Relaxed structures from a DFT study of SiH3Cl adsorbed on Si-terminated tetragonal MoSi2(112) precovered with 3.6 (Cp) per nm²

They can include metastable forms and reference structures, such as a clean host or a free molecule. Learned potentials proposed many of the starting structures, and made any amorphous part.

A slab (C30ClH33Mo32Si81), relaxed in rev-vdW-DF2 with the first 64 atoms held:
177
Lattice="12.8556 0 0 -0.0108 12.8556 0 0 0 30" pbc="T T F"
Si 0.033 0.033 6
Si 6.461 0.033 6
Si 3.244 3.247 6
Si 9.672 3.247 6
Si 0.028 6.461 6
Si 6.456 6.461 6
Si 3.239 9.675 6
Si 9.667 9.675 6
Si 4.03 0.817 6.673
Si 10.458 0.817 6.673
Si 0.814 4.031 6.673
Si 7.242 4.031 6.673
Si 4.025 7.245 6.673
Si 10.453 7.245 6.673
Si 0.808 10.459 6.673
Si 7.236 10.459 6.673
Mo 1.63 1.631 7.321
Mo 8.058 1.631 7.321
Mo 4.841 4.845 7.321
Mo 11.269 4.845 7.321
Mo 1.624 8.059 7.321
Mo 8.052 8.059 7.321
Mo 4.836 11.273 7.321
Mo 11.263 11.273 7.321
Si 5.657 2.445 7.968
Si 12.085 2.445 7.968
Si 2.44 5.659 7.968
Si 8.868 5.659 7.968
Si 5.652 8.873 7.968
Si 12.079 8.873 7.968
Si 2.435 12.087 7.968
Si 8.863 12.087 7.968
Si 0.015 0.015 8.641
Si 6.443 0.015 8.641
Si 3.226 3.229 8.641
Si 9.654 3.229 8.641
Si 0.01 6.443 8.641
Si 6.438 6.443 8.641
Si 3.221 9.657 8.641
Si 9.649 9.657 8.641
Mo 4.042 0.829 9.289
Mo 10.47 0.829 9.289
Mo 0.826 4.043 9.289
Mo 7.253 4.043 9.289
Mo 4.037 7.257 9.289
Mo 10.465 7.257 9.289
Mo 0.82 10.471 9.289
Mo 7.248 10.471 9.289
Si 1.642 1.643 9.937
Si 8.069 1.643 9.937
Si 4.853 4.857 9.937
Si 11.281 4.857 9.937
Si 1.636 8.071 9.937
Si 8.064 8.071 9.937
Si 4.847 11.285 9.937
Si 11.275 11.285 9.937
Si 5.639 2.427 10.609
Si 12.066 2.427 10.609
Si 2.422 5.641 10.609
Si 8.85 5.641 10.609
Si 5.633 8.855 10.609
Si 12.061 8.855 10.609
Si 2.417 12.069 10.609
Si 8.845 12.069 10.609
Mo 6.443 0.023 11.242
Mo 9.653 3.227 11.242
Mo 6.437 6.45 11.241
Mo 9.65 9.655 11.245
Mo 0.014 0.013 11.262
Mo 3.232 3.226 11.264
Mo 0.005 6.442 11.263
Mo 3.229 9.655 11.269
Si 7.235 4.021 11.838
Si 7.225 10.452 11.841
Si 4.026 0.815 11.866
Si 10.458 0.809 11.859
Si 0.809 4.027 11.869
Si 4.016 7.247 11.864
Si 10.451 7.241 11.862
Si 0.804 10.456 11.873
Si 8.074 1.621 12.738
Si 4.834 4.854 12.744
Si 8.073 8.052 12.734
Si 1.625 1.63 12.768
Si 11.275 4.843 12.756
Si 1.626 8.06 12.775
Si 4.834 11.288 12.76
Si 11.27 11.276 12.764
Mo 12.056 2.419 13.129
Mo 2.41 5.633 13.137
Mo 8.83 5.615 13.139
Mo 12.053 8.846 13.136
Mo 8.825 12.044 13.133
Mo 2.41 12.066 13.145
Mo 5.625 2.411 13.172
Mo 5.621 8.837 13.171
Si 6.462 0.035 13.845
Si 9.696 3.232 13.825
Si 6.46 6.463 13.823
Si 9.703 9.659 13.831
Si 0.029 0.041 13.866
Si 3.226 3.242 13.86
Si 0.025 6.468 13.863
Si 3.243 9.67 13.873
Si 7.211 3.999 14.295
Si 7.249 10.39 14.291
Si 4.023 0.737 14.482
Si 10.377 0.814 14.451
Si 0.76 4.017 14.469
Si 4.073 7.077 14.478
Si 10.41 7.192 14.458
Si 0.802 10.41 14.47
H 8.817 0.862 16.237
H 8.897 7.635 16.221
H 4.159 4.656 16.32
C 4.298 0.653 16.443
C 9.914 0.789 16.353
C 0.537 3.95 16.404
C 4.247 6.921 16.429
C 9.926 7.25 16.36
C 0.677 10.412 16.422
H 4.833 11.297 16.398
H 12.291 3.901 16.457
H 12.439 10.473 16.541
H 1.005 1.732 16.562
H 9.428 5.045 16.628
C 4.735 5.531 16.608
H 0.993 8.17 16.629
H 10.092 11.39 16.614
C 5.15 12.317 16.61
H 3.27 0.586 16.825
H 3.224 7.123 16.775
C 5.13 1.778 16.908
C 1.221 2.737 16.922
C 1.309 9.167 16.928
H 4.793 2.809 16.952
H 10.355 2.918 17.023
C 9.982 5.908 16.996
C 5.333 7.763 16.972
H 5.304 8.851 17.016
H 10.976 9.15 17.039
C 10.375 12.379 16.973
H 1.164 12.551 16.995
C 5.992 5.57 17.143
H 0.81 6.099 17.093
C 1.411 11.498 17.106
C 6.379 12.729 17.06
C 6.368 1.307 17.249
C 10.518 1.853 17.184
C 1.117 5.06 17.194
C 10.789 8.094 17.217
H 7.237 12.084 17.253
H 6.62 4.708 17.375
C 6.362 6.953 17.363
H 7.206 1.904 17.609
H 8.238 9.729 17.703
H 7.315 7.27 17.782
C 2.319 9.507 17.782
C 2.106 3.112 17.888
C 2.377 10.952 17.898
C 11.2 12.687 18.015
C 11.292 1.275 18.146
C 2.036 4.553 18.063
C 10.817 5.965 18.071
C 11.325 7.32 18.205
H 2.984 8.82 18.306
H 2.765 2.451 18.451
H 3.089 11.493 18.52
H 11.729 11.976 18.649
H 11.083 5.135 18.725
H 2.64 5.122 18.769
H 11.893 1.8 18.888
H 12.032 7.652 18.965
Si 8.372 9.619 19.184
H 8.498 8.201 19.606
H 9.514 10.435 19.67
Cl 6.624 10.38 20.004

A slab (C30ClH33Mo32Si81), relaxed in rev-vdW-DF2 with the first 64 atoms held:
177
Lattice="12.8556 0 0 -0.0108 12.8556 0 0 0 30" pbc="T T F"
Si 0.033 0.033 6
Si 6.461 0.033 6
Si 3.244 3.247 6
Si 9.672 3.247 6
Si 0.028 6.461 6
Si 6.456 6.461 6
Si 3.239 9.675 6
Si 9.667 9.675 6
Si 4.03 0.817 6.673
Si 10.458 0.817 6.673
Si 0.814 4.031 6.673
Si 7.242 4.031 6.673
Si 4.025 7.245 6.673
Si 10.453 7.245 6.673
Si 0.808 10.459 6.673
Si 7.236 10.459 6.673
Mo 1.63 1.631 7.321
Mo 8.058 1.631 7.321
Mo 4.841 4.845 7.321
Mo 11.269 4.845 7.321
Mo 1.624 8.059 7.321
Mo 8.052 8.059 7.321
Mo 4.836 11.273 7.321
Mo 11.263 11.273 7.321
Si 5.657 2.445 7.968
Si 12.085 2.445 7.968
Si 2.44 5.659 7.968
Si 8.868 5.659 7.968
Si 5.652 8.873 7.968
Si 12.079 8.873 7.968
Si 2.435 12.087 7.968
Si 8.863 12.087 7.968
Si 0.015 0.015 8.641
Si 6.443 0.015 8.641
Si 3.226 3.229 8.641
Si 9.654 3.229 8.641
Si 0.01 6.443 8.641
Si 6.438 6.443 8.641
Si 3.221 9.657 8.641
Si 9.649 9.657 8.641
Mo 4.042 0.829 9.289
Mo 10.47 0.829 9.289
Mo 0.826 4.043 9.289
Mo 7.253 4.043 9.289
Mo 4.037 7.257 9.289
Mo 10.465 7.257 9.289
Mo 0.82 10.471 9.289
Mo 7.248 10.471 9.289
Si 1.642 1.643 9.937
Si 8.069 1.643 9.937
Si 4.853 4.857 9.937
Si 11.281 4.857 9.937
Si 1.636 8.071 9.937
Si 8.064 8.071 9.937
Si 4.847 11.285 9.937
Si 11.275 11.285 9.937
Si 5.639 2.427 10.609
Si 12.066 2.427 10.609
Si 2.422 5.641 10.609
Si 8.85 5.641 10.609
Si 5.633 8.855 10.609
Si 12.061 8.855 10.609
Si 2.417 12.069 10.609
Si 8.845 12.069 10.609
Mo 0.016 0.022 11.242
Mo 3.226 3.226 11.244
Mo 0.01 6.451 11.242
Mo 3.221 9.653 11.248
Mo 6.441 0.014 11.262
Mo 9.662 3.227 11.268
Mo 6.436 6.442 11.263
Mo 9.656 9.655 11.268
Si 0.803 4.025 11.836
Si 0.797 10.453 11.837
Si 4.03 0.81 11.86
Si 10.457 0.812 11.865
Si 7.235 4.031 11.869
Si 4.023 7.24 11.863
Si 10.451 7.241 11.863
Si 7.23 10.46 11.872
Si 1.649 1.618 12.733
Si 1.642 8.045 12.737
Si 8.048 8.058 12.748
Si 8.056 1.629 12.752
Si 4.847 4.844 12.762
Si 11.267 4.858 12.758
Si 4.841 11.272 12.768
Si 11.263 11.285 12.76
Mo 5.633 2.417 13.132
Mo 2.402 5.615 13.133
Mo 8.839 5.637 13.142
Mo 5.629 8.844 13.136
Mo 2.399 12.043 13.132
Mo 8.837 12.067 13.144
Mo 12.055 2.407 13.171
Mo 12.047 8.835 13.172
Si 0.039 0.031 13.844
Si 3.28 3.22 13.828
Si 0.026 6.465 13.848
Si 3.281 9.641 13.84
Si 6.463 0.037 13.863
Si 9.671 3.24 13.863
Si 6.466 6.459 13.864
Si 9.656 9.672 13.862
Si 0.825 3.966 14.28
Si 0.838 10.382 14.282
Si 10.464 0.722 14.481
Si 3.991 0.768 14.453
Si 7.253 3.948 14.463
Si 4.029 7.141 14.461
Si 10.427 7.173 14.471
Si 7.227 10.404 14.47
H 2.437 0.971 16.229
C 3.516 0.761 16.349
H 2.546 7.503 16.291
C 10.732 0.671 16.442
C 7.075 3.984 16.4
H 11.284 4.921 16.438
C 3.582 7.125 16.378
C 10.689 7.114 16.439
C 7.064 10.444 16.412
H 11.292 11.325 16.438
H 5.98 4.101 16.479
H 3.151 4.89 16.54
H 5.97 10.565 16.499
C 11.582 5.952 16.62
H 3.4 11.35 16.599
C 11.595 12.35 16.645
H 7.233 1.739 16.695
H 7.244 8.197 16.703
H 9.703 0.602 16.818
H 9.661 7.036 16.813
C 11.503 8.271 16.841
C 11.549 1.814 16.89
H 11.198 2.842 16.901
C 3.69 5.75 16.936
H 7.67 6.108 16.923
H 11.139 9.295 16.853
H 7.649 12.571 16.937
C 7.606 2.722 16.972
H 4.222 2.809 17.044
C 12.817 6.406 17.016
C 7.606 9.183 16.983
C 3.8 12.295 16.966
C 7.838 5.047 17.09
C 12.767 7.844 17.149
H 4.602 9.011 17.132
C 7.825 11.51 17.099
C 12.814 12.779 17.106
C 4.234 1.732 17.204
H 0.841 5.788 17.199
C 4.464 7.938 17.242
C 12.786 1.362 17.259
H 0.818 12.147 17.328
H 0.744 8.485 17.435
H 0.759 1.978 17.612
C 8.58 3.027 17.877
C 8.725 4.47 17.949
C 8.581 9.495 17.883
C 4.574 5.769 17.974
C 8.718 10.939 17.955
C 4.628 12.488 18.032
C 4.903 1.052 18.178
C 5.061 7.124 18.159
H 9.165 2.316 18.46
H 9.174 8.787 18.461
H 4.884 4.911 18.571
H 9.439 4.993 18.586
H 9.43 11.464 18.591
H 5.037 11.71 18.677
H 5.548 1.491 18.938
H 5.794 7.429 18.905
H 2.077 7.106 19.242
Cl 2.228 10.02 19.331
Si 2.259 8.164 20.265
H 3.564 8.019 20.961
H 1.141 8.143 21.246

A slab (C30ClH33Mo32Si81), relaxed in rev-vdW-DF2 with the first 64 atoms held:
177
Lattice="12.8556 0 0 -0.0108 12.8556 0 0 0 30" pbc="T T F"
Si 0.033 0.033 6
Si 6.461 0.033 6
Si 3.244 3.247 6
Si 9.672 3.247 6
Si 0.028 6.461 6
Si 6.456 6.461 6
Si 3.239 9.675 6
Si 9.667 9.675 6
Si 4.03 0.817 6.673
Si 10.458 0.817 6.673
Si 0.814 4.031 6.673
Si 7.242 4.031 6.673
Si 4.025 7.245 6.673
Si 10.453 7.245 6.673
Si 0.808 10.459 6.673
Si 7.236 10.459 6.673
Mo 1.63 1.631 7.321
Mo 8.058 1.631 7.321
Mo 4.841 4.845 7.321
Mo 11.269 4.845 7.321
Mo 1.624 8.059 7.321
Mo 8.052 8.059 7.321
Mo 4.836 11.273 7.321
Mo 11.263 11.273 7.321
Si 5.657 2.445 7.968
Si 12.085 2.445 7.968
Si 2.44 5.659 7.968
Si 8.868 5.659 7.968
Si 5.652 8.873 7.968
Si 12.079 8.873 7.968
Si 2.435 12.087 7.968
Si 8.863 12.087 7.968
Si 0.015 0.015 8.641
Si 6.443 0.015 8.641
Si 3.226 3.229 8.641
Si 9.654 3.229 8.641
Si 0.01 6.443 8.641
Si 6.438 6.443 8.641
Si 3.221 9.657 8.641
Si 9.649 9.657 8.641
Mo 4.042 0.829 9.289
Mo 10.47 0.829 9.289
Mo 0.826 4.043 9.289
Mo 7.253 4.043 9.289
Mo 4.037 7.257 9.289
Mo 10.465 7.257 9.289
Mo 0.82 10.471 9.289
Mo 7.248 10.471 9.289
Si 1.642 1.643 9.937
Si 8.069 1.643 9.937
Si 4.853 4.857 9.937
Si 11.281 4.857 9.937
Si 1.636 8.071 9.937
Si 8.064 8.071 9.937
Si 4.847 11.285 9.937
Si 11.275 11.285 9.937
Si 5.639 2.427 10.609
Si 12.066 2.427 10.609
Si 2.422 5.641 10.609
Si 8.85 5.641 10.609
Si 5.633 8.855 10.609
Si 12.061 8.855 10.609
Si 2.417 12.069 10.609
Si 8.845 12.069 10.609
Mo 0.015 0.023 11.242
Mo 3.226 3.227 11.243
Mo 0.009 6.452 11.243
Mo 3.221 9.654 11.248
Mo 6.441 0.014 11.261
Mo 9.662 3.227 11.268
Mo 6.435 6.442 11.262
Mo 9.655 9.656 11.267
Si 0.803 4.025 11.836
Si 0.797 10.454 11.837
Si 4.03 0.81 11.859
Si 10.456 0.813 11.865
Si 7.235 4.032 11.869
Si 4.022 7.241 11.863
Si 10.451 7.241 11.863
Si 7.23 10.46 11.872
Si 1.648 1.619 12.733
Si 1.641 8.046 12.738
Si 8.047 8.059 12.747
Si 8.055 1.63 12.752
Si 4.846 4.845 12.761
Si 11.266 4.86 12.759
Si 4.84 11.274 12.768
Si 11.262 11.286 12.76
Mo 5.632 2.419 13.132
Mo 2.401 5.616 13.133
Mo 8.838 5.639 13.142
Mo 5.628 8.845 13.136
Mo 2.399 12.045 13.133
Mo 8.836 12.069 13.144
Mo 12.054 2.409 13.171
Mo 12.046 8.837 13.172
Si 0.036 0.034 13.845
Si 3.276 3.225 13.826
Si 0.023 6.469 13.85
Si 3.279 9.644 13.84
Si 6.46 0.041 13.862
Si 9.667 3.243 13.863
Si 6.463 6.462 13.863
Si 9.653 9.675 13.861
Si 0.815 3.977 14.28
Si 0.833 10.389 14.283
Si 10.457 0.733 14.481
Si 3.978 0.784 14.452
Si 7.242 3.96 14.465
Si 4.022 7.148 14.461
Si 10.415 7.186 14.47
Si 7.218 10.415 14.471
H 2.417 0.965 16.224
C 3.502 0.786 16.348
H 2.544 7.533 16.289
C 10.726 0.694 16.442
C 7.062 4.002 16.403
H 11.288 4.951 16.45
C 3.573 7.136 16.377
C 10.675 7.138 16.439
C 7.053 10.467 16.413
H 11.284 11.349 16.449
H 5.966 4.107 16.482
H 3.1 4.91 16.536
H 5.958 10.593 16.497
C 11.577 5.985 16.625
H 3.447 11.377 16.628
H 7.242 1.76 16.711
H 7.224 8.223 16.728
C 11.588 12.373 16.651
H 9.697 0.629 16.82
H 9.646 7.055 16.81
C 11.478 8.305 16.834
H 11.104 9.325 16.841
C 11.544 1.839 16.883
H 11.195 2.868 16.888
C 3.655 5.759 16.934
H 7.638 6.135 16.911
H 7.644 12.597 16.919
C 7.608 2.748 16.98
H 4.152 2.862 17.014
C 12.809 6.453 17.016
C 7.588 9.211 16.998
C 3.822 12.338 16.981
C 7.816 5.076 17.084
C 12.746 7.891 17.143
H 4.625 9.002 17.136
C 7.816 11.538 17.092
C 12.808 12.804 17.107
C 4.193 1.788 17.189
H 0.839 5.844 17.202
C 4.468 7.932 17.244
C 12.782 1.388 17.252
H 0.812 12.172 17.33
H 0.719 8.541 17.423
H 0.756 2.005 17.599
C 8.583 3.068 17.878
C 8.714 4.513 17.942
C 8.563 9.527 17.897
C 4.537 5.76 17.974
C 8.705 10.972 17.956
C 4.646 12.567 18.043
C 4.881 1.14 18.172
C 5.048 7.106 18.161
H 9.177 2.366 18.463
H 9.153 8.823 18.483
H 4.83 4.896 18.572
H 9.425 5.046 18.573
H 9.417 11.501 18.589
H 5.076 11.809 18.697
H 5.514 1.607 18.926
H 5.785 7.396 18.91
H 2.057 7.134 19.226
Cl 2.261 10.046 19.314
Si 2.249 8.19 20.25
H 3.544 8.023 20.959
H 1.122 8.193 21.22

A slab (C30ClH33Mo32Si81), relaxed in rev-vdW-DF2 with the first 64 atoms held:
177
Lattice="12.8556 0 0 -0.0108 12.8556 0 0 0 30" pbc="T T F"
Si 0.033 0.033 6
Si 6.461 0.033 6
Si 3.244 3.247 6
Si 9.672 3.247 6
Si 0.028 6.461 6
Si 6.456 6.461 6
Si 3.239 9.675 6
Si 9.667 9.675 6
Si 4.03 0.817 6.673
Si 10.458 0.817 6.673
Si 0.814 4.031 6.673
Si 7.242 4.031 6.673
Si 4.025 7.245 6.673
Si 10.453 7.245 6.673
Si 0.808 10.459 6.673
Si 7.236 10.459 6.673
Mo 1.63 1.631 7.321
Mo 8.058 1.631 7.321
Mo 4.841 4.845 7.321
Mo 11.269 4.845 7.321
Mo 1.624 8.059 7.321
Mo 8.052 8.059 7.321
Mo 4.836 11.273 7.321
Mo 11.263 11.273 7.321
Si 5.657 2.445 7.968
Si 12.085 2.445 7.968
Si 2.44 5.659 7.968
Si 8.868 5.659 7.968
Si 5.652 8.873 7.968
Si 12.079 8.873 7.968
Si 2.435 12.087 7.968
Si 8.863 12.087 7.968
Si 0.015 0.015 8.641
Si 6.443 0.015 8.641
Si 3.226 3.229 8.641
Si 9.654 3.229 8.641
Si 0.01 6.443 8.641
Si 6.438 6.443 8.641
Si 3.221 9.657 8.641
Si 9.649 9.657 8.641
Mo 4.042 0.829 9.289
Mo 10.47 0.829 9.289
Mo 0.826 4.043 9.289
Mo 7.253 4.043 9.289
Mo 4.037 7.257 9.289
Mo 10.465 7.257 9.289
Mo 0.82 10.471 9.289
Mo 7.248 10.471 9.289
Si 1.642 1.643 9.937
Si 8.069 1.643 9.937
Si 4.853 4.857 9.937
Si 11.281 4.857 9.937
Si 1.636 8.071 9.937
Si 8.064 8.071 9.937
Si 4.847 11.285 9.937
Si 11.275 11.285 9.937
Si 5.639 2.427 10.609
Si 12.066 2.427 10.609
Si 2.422 5.641 10.609
Si 8.85 5.641 10.609
Si 5.633 8.855 10.609
Si 12.061 8.855 10.609
Si 2.417 12.069 10.609
Si 8.845 12.069 10.609
Mo 6.443 0.022 11.242
Mo 9.653 3.228 11.241
Mo 6.436 6.452 11.243
Mo 9.649 9.655 11.247
Mo 0.013 0.015 11.261
Mo 3.234 3.227 11.268
Mo 0.007 6.443 11.262
Mo 3.228 9.655 11.268
Si 7.232 4.023 11.835
Si 7.226 10.454 11.839
Si 4.028 0.814 11.865
Si 10.46 0.808 11.859
Si 0.808 4.029 11.869
Si 4.022 7.242 11.864
Si 10.449 7.242 11.861
Si 0.801 10.461 11.872
Si 8.073 1.621 12.733
Si 8.07 8.049 12.739
Si 1.626 1.631 12.759
Si 11.275 4.845 12.755
Si 4.835 4.859 12.756
Si 1.62 8.059 12.75
Si 4.834 11.287 12.76
Si 11.269 11.277 12.773
Mo 12.056 2.42 13.129
Mo 2.408 5.638 13.142
Mo 8.829 5.616 13.133
Mo 12.055 8.845 13.137
Mo 8.826 12.046 13.135
Mo 2.41 12.068 13.143
Mo 5.626 2.409 13.171
Mo 5.62 8.837 13.173
Si 6.46 0.034 13.845
Si 9.695 3.238 13.822
Si 6.446 6.47 13.844
Si 9.705 9.651 13.837
Si 0.027 0.047 13.863
Si 3.231 3.246 13.866
Si 0.031 6.466 13.862
Si 3.227 9.677 13.864
Si 7.213 4.002 14.282
Si 7.254 10.394 14.288
Si 4.02 0.744 14.482
Si 10.357 0.839 14.452
Si 0.777 3.99 14.468
Si 3.982 7.187 14.472
Si 10.44 7.155 14.453
Si 0.789 10.42 14.471
H 8.804 0.848 16.248
H 8.956 7.609 16.247
C 4.297 0.687 16.439
C 9.904 0.816 16.354
C 0.576 3.991 16.407
H 4.681 4.886 16.411
C 4.209 7.109 16.433
C 9.972 7.182 16.359
C 0.643 10.469 16.415
H 4.823 11.332 16.42
H 12.331 4.031 16.482
H 12.407 10.607 16.509
H 9.395 4.991 16.58
C 5.029 5.893 16.631
H 10.17 11.429 16.625
C 5.142 12.35 16.636
H 0.872 1.754 16.654
H 0.796 8.222 16.729
H 3.271 0.631 16.825
H 3.17 7.08 16.786
C 5.131 1.814 16.899
H 4.798 2.848 16.919
C 5.07 8.213 16.889
H 4.767 9.257 16.905
H 1.258 12.593 16.916
C 1.186 2.753 16.951
H 10.278 2.965 17.003
C 9.981 5.824 16.965
H 1.042 6.138 16.977
C 1.168 9.207 17
C 10.416 12.43 16.979
C 1.273 5.085 17.12
C 6.264 6.269 17.094
H 11.127 9.013 17.052
C 1.421 11.532 17.09
C 6.364 12.758 17.107
C 10.473 1.907 17.174
C 10.882 7.968 17.221
C 6.358 1.34 17.273
H 7.099 5.603 17.311
C 6.288 7.706 17.25
H 7.211 12.11 17.334
H 7.193 1.938 17.64
H 7.143 8.285 17.592
C 2.143 3.098 17.86
C 2.149 9.515 17.895
H 8.759 9.904 17.899
C 2.196 4.545 17.965
C 10.826 5.824 18.033
C 2.306 10.958 17.951
C 11.232 12.775 18.017
C 11.268 1.365 18.14
C 11.393 7.152 18.188
H 2.771 2.413 18.428
H 2.733 8.806 18.48
H 2.878 5.096 18.613
H 3.026 11.48 18.582
H 11.059 4.971 18.671
H 11.795 12.089 18.651
H 11.849 1.916 18.879
H 12.125 7.436 18.944
Si 9.073 9.745 19.345
H 10.494 10.068 19.626
H 8.718 8.379 19.809
Cl 7.882 11.106 20.364

A slab (C30ClH33Mo32Si81), relaxed in rev-vdW-DF2 with the first 64 atoms held:
177
Lattice="12.8556 0 0 -0.0108 12.8556 0 0 0 30" pbc="T T F"
Si 0.033 0.033 6
Si 6.461 0.033 6
Si 3.244 3.247 6
Si 9.672 3.247 6
Si 0.028 6.461 6
Si 6.456 6.461 6
Si 3.239 9.675 6
Si 9.667 9.675 6
Si 4.03 0.817 6.672
Si 10.458 0.817 6.672
Si 0.814 4.031 6.672
Si 7.242 4.031 6.672
Si 4.025 7.245 6.672
Si 10.453 7.245 6.672
Si 0.808 10.459 6.672
Si 7.236 10.459 6.672
Mo 1.63 1.631 7.32
Mo 8.058 1.631 7.32
Mo 4.841 4.845 7.32
Mo 11.269 4.845 7.32
Mo 1.624 8.059 7.32
Mo 8.052 8.059 7.32
Mo 4.836 11.273 7.32
Mo 11.263 11.273 7.32
Si 5.657 2.445 7.968
Si 12.085 2.445 7.968
Si 2.44 5.659 7.968
Si 8.868 5.659 7.968
Si 5.652 8.873 7.968
Si 12.079 8.873 7.968
Si 2.435 12.087 7.968
Si 8.863 12.087 7.968
Si 0.015 0.015 8.641
Si 6.443 0.015 8.641
Si 3.226 3.229 8.641
Si 9.654 3.229 8.641
Si 0.01 6.443 8.641
Si 6.438 6.443 8.641
Si 3.221 9.657 8.641
Si 9.649 9.657 8.641
Mo 4.042 0.829 9.289
Mo 10.47 0.829 9.289
Mo 0.826 4.043 9.289
Mo 7.253 4.043 9.289
Mo 4.037 7.257 9.289
Mo 10.465 7.257 9.289
Mo 0.82 10.471 9.289
Mo 7.248 10.471 9.289
Si 1.642 1.643 9.937
Si 8.069 1.643 9.937
Si 4.853 4.857 9.937
Si 11.281 4.857 9.937
Si 1.636 8.071 9.937
Si 8.064 8.071 9.937
Si 4.848 11.285 9.937
Si 11.275 11.285 9.937
Si 5.639 2.427 10.609
Si 12.066 2.427 10.609
Si 2.422 5.641 10.609
Si 8.85 5.641 10.609
Si 5.633 8.855 10.609
Si 12.061 8.855 10.609
Si 2.417 12.068 10.609
Si 8.844 12.068 10.609
Mo 0.014 0.024 11.242
Mo 3.226 3.227 11.244
Mo 0.009 6.451 11.242
Mo 3.22 9.655 11.243
Mo 6.44 0.015 11.262
Mo 9.661 3.228 11.268
Mo 6.435 6.443 11.262
Mo 9.656 9.656 11.268
Si 0.804 4.024 11.837
Si 0.798 10.453 11.837
Si 4.029 0.813 11.861
Si 10.454 0.815 11.865
Si 7.236 4.032 11.871
Si 4.024 7.24 11.86
Si 10.449 7.244 11.866
Si 7.231 10.458 11.871
Si 1.646 1.621 12.735
Si 1.641 8.049 12.735
Si 8.053 1.632 12.756
Si 4.846 4.848 12.763
Si 11.264 4.859 12.756
Si 8.048 8.061 12.761
Si 4.839 11.275 12.761
Si 11.258 11.287 12.759
Mo 5.631 2.42 13.135
Mo 2.402 5.617 13.132
Mo 8.841 5.64 13.143
Mo 5.624 8.849 13.133
Mo 2.396 12.045 13.133
Mo 8.833 12.068 13.145
Mo 12.053 2.41 13.171
Mo 12.048 8.838 13.171
Si 0.026 0.04 13.844
Si 3.274 3.228 13.829
Si 0.024 6.465 13.84
Si 3.267 9.657 13.828
Si 6.454 0.046 13.862
Si 9.657 3.25 13.866
Si 6.451 6.472 13.861
Si 9.652 9.678 13.868
Si 0.809 3.985 14.285
Si 0.801 10.415 14.284
Si 3.972 0.781 14.456
Si 10.429 0.759 14.479
Si 7.206 4.006 14.471
Si 3.965 7.213 14.452
Si 10.437 7.175 14.48
Si 7.184 10.445 14.47
H 2.426 1.051 16.235
H 2.407 7.451 16.221
C 3.478 7.208 16.348
C 10.682 0.694 16.441
C 3.492 0.777 16.355
C 7.028 4.036 16.412
H 11.154 4.888 16.43
C 10.697 7.115 16.441
C 7.009 10.449 16.417
H 11.18 11.334 16.416
H 5.928 4.097 16.491
H 5.91 10.473 16.506
H 3.309 4.945 16.576
H 3.253 11.373 16.571
C 11.511 12.347 16.64
H 7.31 1.802 16.702
C 11.507 5.894 16.651
H 7.372 8.22 16.653
H 9.647 0.649 16.806
H 9.663 7.093 16.811
C 11.527 1.81 16.904
H 11.206 2.848 16.921
C 11.567 8.214 16.9
C 7.664 9.227 16.943
H 11.276 9.261 16.903
C 7.624 2.804 16.986
C 3.732 5.875 16.956
H 7.499 6.189 16.951
C 3.7 12.289 16.956
H 7.426 12.606 16.981
H 4.311 2.773 17.077
C 7.728 5.138 17.108
C 12.74 6.26 17.126
H 4.235 9.23 17.066
C 7.697 11.56 17.107
C 12.738 12.74 17.111
C 4.267 1.695 17.219
C 4.226 8.151 17.209
C 12.749 1.322 17.276
H 0.714 5.588 17.349
C 12.774 7.699 17.283
H 0.727 12.085 17.326
H 0.735 1.911 17.64
H 0.772 8.271 17.647
C 8.648 9.6 17.812
C 8.579 3.159 17.892
C 8.664 11.047 17.919
C 8.641 4.609 17.97
C 4.57 6.035 18.02
C 4.542 12.42 18.02
C 4.901 0.966 18.181
C 4.879 7.445 18.175
H 9.324 8.932 18.343
H 9.201 2.48 18.473
H 9.349 11.616 18.548
H 9.321 5.168 18.614
H 4.916 11.613 18.649
H 4.963 5.24 18.655
H 5.573 1.356 18.945
H 5.531 7.864 18.939
H 7.758 7.681 20.42
Cl 6.135 10.061 20.825
H 9.017 9.695 21.004
Si 7.791 8.9 21.271
H 7.713 8.533 22.709
